Computed values

Crystal & Case & Functional & Remark & Result \\
\hline
thermal ALD of RuAl on Al-terminated RuAl(100) from Ru(EtCp)2, then AlH3(N(CH3)3) & doses: 10 Pa for 2 s then 100 Pa for 10 s, with 5 s purges & a mean-field microkinetic model on RPBE//rev-vdW-DF2 (worse than guessing on published processes) & this model missed its lab check; depends on steps whose barriers are unknown; the model has no sink for the precursor's carbon, so any that stays limits growth; the cycles deposit an excess of the co-reactant's metal; the co-reactant alone keeps depositing its own metal & net Al deposition per ALD cycle at 200 °C 6.7 atoms/nm²; net Ru deposition per ALD cycle at 200 °C 0.00 atoms/nm²; net Al deposition per ALD cycle at 300 °C 1400 atoms/nm²; net Ru deposition per ALD cycle at 300 °C 0.00 atoms/nm²; net Al deposition per ALD cycle at 400 °C 51000 atoms/nm²; net Ru deposition per ALD cycle at 400 °C 0.00 atoms/nm² \\
thermal ALD of Al3Sc on Al/Sc-terminated Al3Sc(111) from Sc(MeCp)3, then AlH3(N(CH3)3) & doses: 10 Pa for 2 s then 100 Pa for 10 s, with 5 s purges & a mean-field microkinetic model on r2SCAN+rVV10//rev-vdW-DF2 (worse than guessing on published processes) & this model missed its lab check; growth from the precursor alone may be false; the precursor already loosens a ligand as it lands; the model has no sink for the precursor's carbon, so any that stays limits growth; saturation is unsure, as dense layers rebuild the surface; the cycles deposit an excess of the co-reactant's metal, with solid AlN favoured; the co-reactant alone keeps depositing its own metal & net Al deposition per ALD cycle at 400 °C 38000 atoms/nm²; net Sc deposition per ALD cycle at 400 °C 0.00 atoms/nm² \\
thermal ALD of NiAl on Al/Ni-terminated NiAl(110) from Ni(tmeda)Cl2, then AlH(CH3)2 & doses: 10 Pa for 2 s then 100 Pa for 10 s, with 5 s purges, tmeda: tetramethylethylenediamine & a mean-field microkinetic model on RPBE//rev-vdW-DF2 (worse than guessing on published processes) & this model missed its lab check; the model has no sink for the precursor's carbon, so any that stays limits growth; the precursor may be bound too weakly, as this method favours another spin; saturation is unsure, as dense layers rebuild the surface; no growth of NiAl, with solid C favoured; that may be false, as this functional puts deposition too far uphill & net Al deposition per ALD cycle at 100 °C 0.00 atoms/nm²; net Ni deposition per ALD cycle at 100 °C 0.00 atoms/nm²; net Al deposition per ALD cycle at 200 °C 0.00 atoms/nm²; net Ni deposition per ALD cycle at 200 °C 0.00 atoms/nm² \\
thermal ALD of CoAl on Al/Co-terminated CoAl(110) from Co(iPr-dad)2, then Al(CH3CH(CH2)CH3)3 & doses: 10 Pa for 2 s then 100 Pa for 10 s, with 5 s purges, iPr-dad: 1,4-diisopropyl-1,4-diazabutadiene & a mean-field microkinetic model on RPBE//rev-vdW-DF2 (worse than guessing on published processes) & this model missed its lab check; the model has no sink for the precursor's carbon, so any that stays limits growth; no growth of CoAl; that may be false, as this functional puts deposition too far uphill & net Al deposition per ALD cycle at 100 °C 0.00 atoms/nm²; net Co deposition per ALD cycle at 100 °C 0.00 atoms/nm²; net Al deposition per ALD cycle at 200 °C 0.00 atoms/nm²; net Co deposition per ALD cycle at 200 °C 0.00 atoms/nm²; net Al deposition per ALD cycle at 300 °C 0.00 atoms/nm²; net Co deposition per ALD cycle at 300 °C 0.00 atoms/nm² \\
thermal ALD of Al3Ta on Al-terminated Al3Ta(110) from TaI5, then Al(N(CH3)2)3, then H2 & doses: 10 Pa for 2 s then 100 Pa for 10 s then 100 Pa for 10 s, with 5 s purges & a mean-field microkinetic model on rev-vdW-DF2 (worse than guessing on published processes) & this model missed its lab check; growth from the precursor alone may be false; some by-products' volatility is assumed; saturation is unsure, as dense layers rebuild the surface; by-products leave only because the model's crowding weakens their binding; the cycles deposit an excess of the co-reactant's metal, off the film's composition; the amount may depend on the film's assumed reach; the co-reactant alone keeps depositing its own metal & net Al deposition per ALD cycle at 400 °C 310 atoms/nm²; net Ta deposition per ALD cycle at 400 °C 9.8 atoms/nm² \\
thermal ALD of IrAl on Al/Ir-terminated IrAl(110) from Ir(acac)(CO)2, then AlH3(N(CH3)3) & doses: 10 Pa for 2 s then 100 Pa for 10 s, with 5 s purges, acac: acetylacetonate & a mean-field microkinetic model on optB88-vdW//rev-vdW-DF2 (worse than guessing on published processes) & this model missed its lab check; growth from the precursor alone may be false; the model has no sink for the precursor's carbon, so any that stays limits growth; the cycles deposit an excess of the co-reactant's metal, with solid Al2O3 favoured; the co-reactant alone keeps depositing its own metal & net Al deposition per ALD cycle at 100 °C 7.4 atoms/nm²; net Ir deposition per ALD cycle at 100 °C 0.026 atoms/nm² \\
thermal ALD of CuAl2 on Al-terminated θ-CuAl2(001) from Cu(hfac)(vtms), then Al(CH3)2Cl, then H2 & doses: 10 Pa for 2 s then 100 Pa for 10 s then 100 Pa for 10 s, with 5 s purges, hfac: hexafluoroacetylacetonate, vtms: vinyltrimethylsilane, SiC5H12 & a mean-field microkinetic model on RPBE//rev-vdW-DF2 (worse than guessing on published processes) & this model missed its lab check; the model has no sink for the precursor's carbon, so any that stays limits growth; saturation is unsure, as dense layers rebuild the surface; no growth of CuAl2, with solid C favoured; that may be false, as this functional puts deposition too far uphill & net Al deposition per ALD cycle at 100 °C 0.00 atoms/nm²; net Cu deposition per ALD cycle at 100 °C 0.00 atoms/nm² \\
thermal ALD of RhAl on Al/Rh-terminated RhAl(110) from RhH(PF3)4, then AlH(CH3)2 & doses: 10 Pa for 2 s then 100 Pa for 10 s, with 5 s purges & a mean-field microkinetic model on RPBE//rev-vdW-DF2 (worse than guessing on published processes) & this model missed its lab check; growth from the precursor alone may be false; saturation is unsure, as dense layers rebuild the surface; no growth of RhAl, with solid C favoured; that may be false, as this functional puts deposition too far uphill & net Al deposition per ALD cycle at 100 °C 0.00 atoms/nm²; net Rh deposition per ALD cycle at 100 °C 0.00 atoms/nm²; net Al deposition per ALD cycle at 200 °C 0.00 atoms/nm²; net Rh deposition per ALD cycle at 200 °C 0.00 atoms/nm² \\